DFT results

| compound | symmetry | case | theory | result |
|---|---|---|---|---|
| AuO | I41/a | (110) surface, 4.8 Å film | WC | work function Φ 6.27 eV |
| La4Zn3Ga | R-3m | (11-20) surface, 13.1 Å film | r²SCAN | electronic DOS in a window of about ±0.2 eV centered on the Fermi energy 0.895 states/eV per atom |